Calculated properties

DFT-r2SCAN predicts that Ti at the coincidence interface of Rh(111) with Ti(0001) (substitution at the Rh site under greatest compression, one solute per 1.00 nm², 16:13 surface-cell ratio, relative rotation 13.9°, Ti under 1.6% and 1.6% strain) (remark: not checked against measurements; an idealized interface, with no sites tried inside the Ti) has an E_seg vs. substitutional solute in bulk Rh (E_seg < 0: segregation favored) of 0.30 eV.

rev-vdW-DF2 predicts that an ordered monolayer of the phosphonic acid C11H25O3P (R-PO(OH)2 → RPO3H* + ½ H2, R = undecyl) on bare Ir(111) (4.49 molecules per nm², 2 per cell) (remark: not checked against measurements; a thicker slab probably binds a little more strongly) has a reaction energy per molecule relative to the uncoated surface and gas-phase molecules (negative = favorable) of -2.13 eV and a grafting energy per unit area from the vapour onto the ungrafted surface (negative = favourable) of -9.6 eV/nm².

DFT-r2SCAN predicts that an O atom (bonded to 4 Zn; 3.64 Å from the defect) at an O vacancy holding two H (charge 0; as two H on metals; the missing O was bonded to 4 Zn; nearest metals Zn at 1.9 Å, Zn at 1.9 Å, Zn at 2.3 Å, Zn at 2.4 Å and Zn at 3.1 Å) in a-InZnO (In:Zn = 1:5) (remark: not checked against measurements; a learned potential made the glass; with the core hole its sign may differ) has a ΔE_B(O 1s, initial state) with respect to the pristine-film O average of -0.07 eV and an initial-state oxygen 1s core-electron binding energy minus that of the same atom without the defect of -0.04 eV.

r²SCAN on HSE06 geometries gives Ga-site Li adjacent to Ga-site In in wurtzite gallium nitride (P63mc, hexagonal) (charge 0, spin 1, about C1 symmetry, nucleus: In with 4 N at 2.09 to 2.12 Å, part of the defect, 3.81 Å from the atom with the most spin) (remark: the isotropic part lacks core polarization) a ¹¹⁵In isotropic hyperfine constant of -25.9 MHz and an axial component of the ¹¹⁵In hyperfine tensor, (A∥ − a_iso)/2 of 2.66 MHz.

transition-state theory on ωB97M-V//r²SCAN+rVV10 gives the reaction O-Ni(C5H5)* + NH3 → O-Ni(NH2)* + CpH (co-reactant's ligand exchange; following O-H* + NiCp2 → O-Ni(C5H5)* + CpH; the grafted Ni is bonded to one O of the surface) on α-cristobalite SiO2(101) with 4.9 single silanols per nm² (1.63 nm² cell) (remark: r2SCAN+rVV10 missed its lab check on barriers; the products lie above the transition state) a log10 of the gas-surface reaction rate in s⁻¹ per free site at a reactant gas pressure of 1 Torr and 200 °C of -10.7, a log10 of the gas-surface reaction rate in s⁻¹ per free site at a reactant gas pressure of 1 Torr and 300 °C of -8.5, a log10 of the gas-surface reaction rate in s⁻¹ per free site at a reactant gas pressure of 1 Torr and 400 °C of -6.9, a base-10 logarithm of the rate constant (s⁻¹) at 100 °C, with the adsorbed state as the initial state of -16.1, a base-10 logarithm of the rate constant (s⁻¹) at 200 °C, with the adsorbed state as the initial state of -10.0 and a base-10 logarithm of the rate constant (s⁻¹) at 300 °C, with the adsorbed state as the initial state of -6.1.

DFT-r2SCAN predicts that an O vacancy adjacent to Ga-site Ca in beta-gallium oxide (most stable configuration of each charge state) (remark: not checked against measurements) has a relaxation volume ΔV_rel of the +2 charge state, Fermi energy at the valence band edge of 4.6 Å3 and a relaxation volume ΔV_rel of the +2 charge state, Fermi energy at the conduction band edge of 19.0 Å3.

DD-r²SCAN predicts that a substitutional Pd atom in diamond-cubic germanium (total spin moment of 1 μB in the +1 charge state and 0 μB in the 0 charge state) (remark: the spin is unsure) has a total mass-weighted distortion ΔQ (+1/0) of 4.36 amu^½ Å and a largest single-atom relaxation between charge states +1 and 0 of 0.16 Å.

DFT-PBEsol predicts that Zn_2/(2×1)-O/Mo(110) (θ_O = 0.5 ML, O at 3-fold hollow sites) (most favorable adsorption geometry found, cluster unreacted with the surface) (remark: the same calculation in r2SCAN+rVV10 missed its lab check) has a cluster binding energy per atom vs. separated adatoms on the surface (positive = bound) of 0.18 eV, a detachment energy of one atom to an isolated adatom of 0.36 eV, a formation energy per atom relative to the bulk metal of 0.36 eV and a mean adsorption energy per atom relative to free atoms (positive = exothermic) of 1.22 eV.

RPBE//rev-vdW-DF2 predicts that the surface step Si3H8* → SiH3SiH2* + SiH3* on Si-terminated C54-TiSi2(111) with a preadsorbed C6H6 coverage of 1.7 nm⁻² (1.82 nm² of surface per periodic cell) (remark: it binds differently on the clean surface; the clean surface's cell may differ in width) has a transition-state energy relative to that on the clean surface, both referenced to the gas phase of 0.62 eV.

harmonic transition-state theory on r²SCAN+rVV10//rev-vdW-DF2 gives surface Al(CH3)2Cl splitting into Al(CH3)Cl and CH3, all adsorbed, on Al/Co-terminated CoAl(110) precovered with 3.3 PF3 per nm² (0.91 nm² of surface per periodic cell) (remark: the same calculation in rev-vdW-DF2 missed its lab check on clean surfaces' barriers; the slab's lower magnetic state isn't used; may be too fast, as any rise to the separated fragments isn't counted) a log10 of the reactive sticking probability at 300 °C, assuming no blocking by the layer of 0.0.

DFT-r2SCAN predicts that interstitial Ru (Ru_i) diffusion in θ-alumina (C2/m, monoclinic) (path: the lowest for long-range travel along one line, charge +1) (remark: the supercell may bias an open shell's anisotropy; a doubtful electronic state; not checked against measurements) has a dE_m/dε for in-plane biaxial strain, (001) plane (ε > 0 in tension) of -22 meV/% and a strain coefficient of the migration energy under uniaxial tension along [100] of 9 meV/%.

ωB97X-D3(BJ) predicts that the gas-phase abstraction Al(CH3CH(CH3)O)(CH3)2 + CF3 → Al(CH3C(CH3)O)(CH3)2 + CHF3 has a charge on Al in the first product from Hirshfeld population analysis of 0.62 e, a r_C–H (new bond in product 2) of 1.10 Å, a second-product Mayer bond order for the newly created C–H bond of 0.99 and a Hirshfeld charge at the C center of the second product of 0.21 e.

DFT-HSE06 gives a H interstitial defect adjacent to an As vacancy in cubic gallium arsenide (total spin moment of 0 μB in the +2 charge state and 1 μB in the +1 charge state, with a metastable structure in the +1 charge state) (remark: one charge is never the lowest (negative U); such energies were too low in their lab check) a vertical photoluminescence energy for electron capture at charge +2 of 0.14 eV, a vertical photoionization energy for electron emission from charge state +1 of 1.11 eV, a vertical transition energy for radiative hole capture, initial charge state +1 of 0.24 eV and an optical ionization energy (vertical) for hole detrapping from charge +2 of 1.21 eV.

HSE06-D3(BJ)//r²SCAN+rVV10 with a CCSD(T) cluster correction gives the etch step (*N)2(*NH)Ge(NH2) + HCl(g) → (*N)2(*NH)GeCl + NH3(g) (HCl replacing NH2; Ge in place of the reacting Si atom) on β-Si3N4(0001) with 6.0 NH2 and 6.0 NH per nm² (1.50 nm² cell) (remark: not checked against measurements; a proton is already shared or passed in the adsorbed state) an E_ads = E(surface + reactant) − E(surface) − E(reactant) of -0.90 eV.

r²SCAN+rVV10//rev-vdW-DF2 gives the reaction Si3H8* → SiH3SiH2SiH2* + H* on Si-terminated NbSi2(10-12) precovered with 3.9 N(CH3)2 per nm² (1.53 nm² cell) (remark: the same calculation in rev-vdW-DF2 missed its lab check on clean surfaces' barriers; the surface itself rearranges; the layer rearranges into a higher form than its reference, and a lower one may exist; any barrier to entering the layer is left out; the top lies below the separated reactants or products) an apparent activation energy relative to the gas-phase reactant of -0.52 eV.

r²SCAN+rVV10 predicts that a near-interface Ge dangling bond with three Ge back-bonds at Al2O3/Ge(001) (0.7 Å into the Ge from interface 1, the upper (001) face of Ge against Al2O3, total charge 0, reaction: Ge-H + H′2 → Ge-H′ + HH′) (remark: one path at one site in one model; an end point may not be fully relaxed; not checked against measurements) has a relative energy of the final state (zero = neutral passivated site alone + H2 gas) of -0.02 eV.